1. cristobalite-like GeSe2 [I-42d], interstitial Mo, in the growth that favours it most, with chemical potentials relative to the elements of -1.42 eV for Mo: r2SCAN+rVV10 with HSE06 band edges (remark: a lower state may be missing; not checked against measurements) E_form at the VBM (q = -4) 11.29 eV, formation energy with the Fermi level at midgap 3.30 eV
2. rhombohedral Bi2Te3, substitutional potassium impurity at the bismuth site, under the most favourable growth conditions for the dopant, Δμ_K = -2.24 eV and Δμ_Bi = -0.67 eV relative to the elemental phases: r2SCAN+rVV10 with HSE06 band edges (remark: not checked against measurements) E_form at the VBM (q = 0) 1.52 eV, E_form at the VBM (q = -2) 1.60 eV, formation energy with the Fermi level at midgap 0.76 eV
3. ordered Hf0.5Zr0.5O2 [Cmmm], substitutional erbium impurity at the hafnium site, under the most favourable growth conditions for the dopant, Δμ_Er = -8.1 eV and Δμ_Hf = -9.21 eV relative to the elemental phases: r2SCAN with HSE06 band edges (remark: the host itself is unstable; the chemical potentials are unsure; the guest's 4f shell is frozen; not checked against measurements) E_form at the VBM (q = +1) 2.00 eV
4. Bi1 Sb1 Te3 [P2/m], substitutional phosphorus impurity at the bismuth site, chemically ordered alloy, growth conditions giving the lowest formation energy, Δμ(P) = 0 eV, Δμ(Bi) = -0.67 eV with respect to elemental P and Bi: r2SCAN+rVV10 with HSE06 band edges (remark: an unsure finite-size correction; not checked against measurements) E_form at the VBM (q = 0) 0.61 eV, formation energy with the Fermi level at midgap 0.61 eV
5. ordered Mg0.5Zn0.5O [Pmc2_1], substitutional niobium impurity at the magnesium site, chemically ordered alloy, growth conditions giving the lowest formation energy, Δμ(Nb) = -2.41 eV, Δμ(Mg) = -2.66 eV with respect to elemental Nb and Mg: r2SCAN with HSE06 band edges (remark: the host itself is unstable; the chemical potentials are unsure; an unsure finite-size correction; not checked against measurements) E_form at the VBM (q = +3) -6.19 eV, E_form at the VBM (q = +2) -3.67 eV, formation energy with the Fermi level at midgap -0.39 eV
6. rutile GeO2 [P4_2/mnm], interstitial palladium, each chemical potential set to the energy per atom of the pure element: hybrid DFT (HSE06) (remark: a lower state may be missing; a hybrid suits this metal reservoir poorly; not checked against measurements) E_form at the VBM (q = 0) 7.41 eV
7. tetragonal perovskite BaTiO3, substitutional silicon impurity at the oxygen site, Wyckoff 1b site with 2 Ti neighbours, mean distance 2.05 Å, under the most favourable growth conditions, Δμ_Si = -0.73 eV and Δμ_O = -5.08 eV relative to the elemental phases: r2SCAN with HSE06 band edges + a hydrogenic model with r2SCAN's band mass (remark: the perfect host is probably unstable at 0 K; a lower state may be missing; not checked against measurements) E_form at the VBM (q = +1) 1.78 eV
8. zinc-blende CdTe [F-43m], interstitial platinum, with the chemical potential of platinum at 0 eV with respect to the elemental reference phase: r2SCAN+rVV10 with HSE06 band edges (remark: a lower state may be missing; not checked against measurements) E_form at the VBM (q = +2) 1.08 eV, E_form at the VBM (q = +1) 1.06 eV, E_form at the VBM (q = 0) 1.51 eV, formation energy with the Fermi level at midgap 1.51 eV
9. InAlP2 [P-4m2], Ni on Al's site, in the growth that favours it most, with chemical potentials relative to the elements of -0.66 eV for Ni and -1.19 eV for Al: r2SCAN with HSE06 band edges (remark: an unsure finite-size correction; not checked against measurements) E_form at the VBM (q = -3) 6.81 eV
10. ordered AlSb0.125As0.875 [F-43m], interstitial chromium, atomically ordered alloy, growth limit most favourable to defect formation, chromium chemical potential of -0.11 eV measured from the element: r2SCAN with HSE06 band edges (remark: a lower state may be missing; the defect may not keep this charge in a larger cell; an unsure finite-size correction; not checked against measurements) E_form at the VBM (q = +3) 1.04 eV
11. alpha-CaF2, substitutional cadmium impurity at the calcium site, under the most favourable growth conditions for the dopant, Δμ_Cd = -5.32 eV and Δμ_Ca = -10.54 eV relative to the elemental phases: r2SCAN with HSE06 band edges (remark: not checked against measurements) E_form at the VBM (q = 0) 0.02 eV, E_form at the VBM (q = -1) 7.91 eV, E_form at the VBM (q = -2) 15.67 eV, formation energy with the Fermi level at midgap 0.02 eV
12. zinc-blende ZnS [F-43m], interstitial cobalt, under the most favourable growth conditions for the dopant, Δμ_Co = 0 eV relative to the elemental phase: r2SCAN with HSE06 band edges (remark: a lower state may be missing; the defect may not keep this charge in a larger cell; not checked against measurements) E_form at the VBM (q = -2) 10.61 eV
13. bixbyite In2O3 [Ia-3], substitutional arsenic impurity at the oxygen site, under the most favourable growth conditions for the dopant, Δμ_As = 0 eV and Δμ_O = -2.57 eV relative to the elemental phases: r2SCAN with HSE06 band edges (remark: an unsure finite-size correction; not checked against measurements) E_form at the VBM (q = +7) -6.70 eV, E_form at the VBM (q = +6) -5.45 eV, formation energy with the Fermi level at midgap 0.58 eV
14. ordered In0.25Al0.75As [P-43m], interstitial hydrogen, atomically ordered alloy, growth limit most favourable to defect formation, hydrogen chemical potential of -0.71 eV measured from the element: r2SCAN with HSE06 band edges (remark: a lower state may be missing; not checked against measurements) E_form at the VBM (q = +1) 1.12 eV, E_form at the VBM (q = -1) 3.08 eV, formation energy with the Fermi level at midgap 2.00 eV
15. MgO [Fm-3m], P on O's site, in the growth that favours it most, with chemical potentials relative to the elements of -0.18 eV for P and -4.7 eV for O: r2SCAN with HSE06 band edges (remark: an unsure finite-size correction; not checked against measurements) E_form at the VBM (q = +7) -2.91 eV
16. ordered PbZr0.5Ti0.5O3 [R3m], substitutional arsenic impurity at the oxygen site, site 9b, coordination shell 1 Zr + 1 Ti + 1 Pb, d_avg = 2.19 Å, growth where it forms most readily, μ_As − μ_As(element) = -0.07 eV, μ_O − μ_O(element) = -2.35 eV: r2SCAN with HSE06 band edges (remark: not checked against measurements) E_form at the VBM (q = +6) -6.54 eV
17. cuprite (Cu2O), interstitial manganese, under the most favourable growth conditions for the dopant, Δμ_Mn = -3.22 eV relative to the elemental phase: r2SCAN with HSE06 band edges (remark: a lower state may be missing; not checked against measurements) E_form at the VBM (q = +2) 2.59 eV
18. 1T-HfS2, substitutional barium impurity at the hafnium site, each chemical potential set to the energy per atom of the pure element: hybrid DFT (HSE06) (remark: a lower state may be missing; a hybrid suits this metal reservoir poorly; not checked against measurements) E_form at the VBM (q = -2) 6.16 eV
19. ordered In0.25Al0.75P [P-43m], substitutional platinum impurity at the aluminum site, chemically ordered alloy, growth conditions giving the lowest formation energy, Δμ(Pt) = -1.34 eV, Δμ(Al) = -0.98 eV with respect to elemental Pt and Al: r2SCAN with HSE06 band edges (remark: not checked against measurements) E_form at the VBM (q = +2) 1.88 eV, E_form at the VBM (q = +1) 1.99 eV, E_form at the VBM (q = 0) 2.77 eV, E_form at the VBM (q = -1) 4.12 eV, E_form at the VBM (q = -2) 6.11 eV, E_form at the VBM (q = -3) 8.72 eV
20. ferroelectric LiNbO3, substitutional silver impurity at the niobium site, each chemical potential set to the energy per atom of the pure element: hybrid DFT (HSE06) (remark: a hybrid suits this metal reservoir poorly; not checked against measurements) E_form at the VBM (q = -1) 15.52 eV, E_form at the VBM (q = -2) 17.28 eV, E_form at the VBM (q = -3) 19.55 eV, E_form at the VBM (q = -4) 22.45 eV
21. O4 Si1 Zr1 [I4_1/amd], substitutional strontium impurity at the silicon site, under the most favourable growth conditions for the dopant, Δμ_Sr = -5.91 eV and Δμ_Si = -7.11 eV relative to the elemental phases: r2SCAN with HSE06 band edges + a polaron self-interaction correction (remark: not converged with the cell's size; not checked against measurements) E_form at the VBM (q = -1) 9.58 eV
22. stibnite Sb2S3 [Pnma], interstitial K, in the growth that favours it most, with chemical potentials relative to the elements of -2.58 eV for K: r2SCAN+rVV10 with HSE06 band edges (remark: a lower state may be missing; not converged with the cell's size; not checked against measurements) E_form at the VBM (q = +1) 0.52 eV, formation energy with the Fermi level at midgap 1.43 eV
23. normal spinel MgAl2O4, interstitial ruthenium, under the most favourable growth conditions for the dopant, Δμ_Ru = 0 eV relative to the elemental phase: r2SCAN with HSE06 band edges (remark: a lower state may be missing; not checked against measurements) E_form at the VBM (q = +2) -0.01 eV, E_form at the VBM (q = +1) 5.10 eV, E_form at the VBM (q = 0) 10.27 eV, E_form at the VBM (q = -1) 15.78 eV, E_form at the VBM (q = -2) 22.41 eV, formation energy with the Fermi level at midgap 7.18 eV
24. 2H-MoSe2, substitutional palladium impurity at the molybdenum site, under the most favourable growth conditions for the dopant, Δμ_Pd = -0.55 eV and Δμ_Mo = -1.84 eV relative to the elemental phases: r2SCAN+rVV10 with HSE06 band edges (remark: not checked against measurements) E_form at the VBM (q = +2) 2.85 eV, E_form at the VBM (q = +1) 2.49 eV, E_form at the VBM (q = 0) 2.76 eV, E_form at the VBM (q = -1) 3.44 eV, E_form at the VBM (q = -2) 4.71 eV, formation energy with the Fermi level at midgap 2.75 eV